Calculated properties

crystal & system & theory & remark & result \\
\hline
low-density non-crystalline InGaZnO4 (mass density 5.24 g/cm³) & O atom (bonded to 1 In and 2 Ga; 2.97 Å from the defect) at an O vacancy holding one H (charge +1; as H on metal; the missing O was bonded to 2 Ga and 2 Zn; nearest metals Ga at 1.8 Å, Ga at 1.9 Å, Zn at 2.6 Å, Zn at 3.3 Å and Zn at 3.6 Å) & r2SCAN meta-GGA & not checked against measurements; a learned potential made the glass; without the cell's charged background, about 0.2 eV higher per unit of positive charge; with the core hole its sign may differ & O 1s BE shift (initial state only) vs. mean O BE of the defect-free film 0.52 eV; initial-state chemical shift of the O 1s XPS binding energy from the same atom's defect-free value 0.04 eV \\
borophosphosilicate glass with three B and two P to 14 Si (modelled as Si28B6P4O75) & one N2 molecule, at one cell's bottleneck, in a ring of 4 Si, 1 B, 2 P and 7 O atoms, centred 1.9 Å from the nearest atom of the undisturbed glass, closest contact N to O 2.45 Å & r2SCAN+rVV10 & the glass is a bond-switching model & hopping distance for the barrier crossing 5.3 Å; maximum net displacement of a glass atom in the jump over the barrier 0.6 Å; ETS − E(shallower site) for that single hop at coarser settings 0.73 eV; diffusion barrier of that individual hop from its more stable site, with coarser settings 1.15 eV \\
antipolar orthorhombic Pbca HfO2 with an ytterbium cation fraction of 18.8% and a compensating oxygen-vacancy concentration of 4.69% of O sites & cell and ions relaxed to zero stress, single Hf26Yb6O61 SQS cell & r2SCAN+rVV10 & the antipolar phase is strongly distorted & mean qB(Yb) 2.22 e; mean qB(Hf) 2.72 e; mean qB(O) -1.38 e \\
amorphous Ga-Zn-O with Ga:Zn = 2:1 & H atom (of a hydroxyl; nearest O at 1.000 and 1.75 Å; its O has Ga at 1.95 Å (which has 5 O), Zn at 2.10 Å (4 O), Zn at 2.10 Å (5 O)) at interstitial H (charge +1; as a hydroxyl; nearest metals Ga at 2.4 Å, Zn at 2.5 Å, Zn at 2.5 Å, Ga at 2.7 Å and Ga at 2.8 Å) & HSE06 on r2SCAN geometries & such values missed their lab check, which had only other elements; a learned potential made the glass & nuclear quadrupole coupling constant C_Q of ²H 0.194 MHz; asymmetry parameter of the nuclear quadrupole interaction 0.05 \\
excess chlorine atom in a-Ti42Si8N50 & in one cell, at the highest saddle of the easiest endless path, with nearby atoms Si 2.16, Ti 2.23, Si 2.37, Ti 2.43, Ti 2.54 Å away, without zero-point energy & RPBE on rescaled r2SCAN geometries & not checked against measurements; a site's energy may be too low, if the glass itself settled; a most stable site has a host atom moved to another place, and a lower one may have been missed; for H in metallic glasses such barriers are mostly above the measured ones; a learned potential made the glass & diffusivity activation energy (Ea) 3.63 eV \\
the reaction Ru(CH3C(O)CHC(CH2)O)(acac)(CO)2* → Ru(acac)(CO)2* + CH3C(O)CHC(CH2)O* on Ru(10-15) & acac: acetylacetonate & harmonic transition-state theory on rev-vdW-DF2 & this method missed its lab check on barriers; the barrier may be far too high, as the path may not begin at the reactant's lowest pose & log10(k1/s⁻¹), forward step, T = 200 °C 6.6; log10(k1/s⁻¹), forward step, T = 300 °C 7.7; log10(k1/s⁻¹), forward step, T = 400 °C 8.5; log10(k_rev/s⁻¹) at 300 °C, per site at unit coverages -2.0 \\
Sr-doped polar orthorhombic HfO2 (Pca2₁) with Sr on 3.12% of cation sites and charge-compensating vacancies on 1.56% of O sites & biaxially strained (-2%) (111) film, single Hf31SrO63 SQS, coherent polarization reversal by exchange of the polar and nonpolar spacer layers & r2SCAN+rVV10 & this method missed its lab check; real films switch at far lower fields & ideal coercive field from the steepest point of the switching energy profile, forward 13.4 MV/cm; intrinsic coercive field for backward switching, from the steepest slope of the energy path 9.3 MV/cm \\
LaCl3 surface with (10-10) orientation & reaction La* + 3 Cl* + Hhfac(g) → La vacancy + LaCl2(hfac)(g) + HCl(g) at a top La atom (originally bonded to 8 Cl), cell area 1.96 nm² & ωB97M-V//r2SCAN+rVV10 & r2SCAN+rVV10 missed its lab check on which materials etch & energy change of the overall reaction per etched atom 4.77 eV \\
neutral As atom interacting with a neutral Lu atom in vacuum & lowest state found, referenced to the free atoms & scalar-relativistic Hartree-Fock & not checked against measurements & V(r = 0.35 Å) 8147.0 eV; V(r = 0.4 Å) 5501.9 eV; V(r = 0.45 Å) 3854.5 eV; V(r = 0.5 Å) 2773.0 eV; V(r = 0.6 Å) 1485.6 eV; V(r = 0.7 Å) 815.5 eV \\
Ga-Sb bond oxidation in an aqueous medium with Br2 as the oxidizing agent (GaSb represented by a GaCl2(H2O)-SbH2 cluster) & stepwise oxidation mechanism, 3 additional explicit waters, etchant concentration 1 mol/L & ωB97M-V/SMD//B3LYP-D4 & this method missed its lab check; no saddle was found, so a constrained structure stands in for it; includes the metal's uptake of water; the metal may hold too few waters & Gibbs energy of the Sb–Br bond-forming transition state (TS2) at 25 °C measured from the reactants at infinite separation -144.0 kJ mol⁻¹ \\
O(2×1)/Mo(110) with threefold-hollow adsorption at θ_O = 0.5 & surface O atom (bonded to 3 Mo, and to Hf of the adsorbate; 0.1 Å above the adsorbate-free surface's top heavy atom; one of 2 alike) beside intact adsorbed HfCl4, surface coverage 0.89 nm⁻² & RPBE ΔSCF on r2SCAN+rVV10 geometries & its lab check passed, but had no case like this; at best metastable, as a reacted form is lower & O 1s core-electron binding energy (CEBE) from EF on a scale anchored to one measured line 530.74 eV \\
gaseous Hdmae & name: 2-dimethylaminoethanol & ωB97X-D3(BJ) & - & oxygen–hydrogen bond length 0.971 Å \\